DFT results

r2SCAN predicts that an K atom inserted into amorphous Ta2O5 (for q = +1, averaged over cells with only the lowest-energy site of each counted) (remark: a learned potential made the glass) has a q_Bader(K) of 0.87 e and a total spin magnetic moment of 0 μB.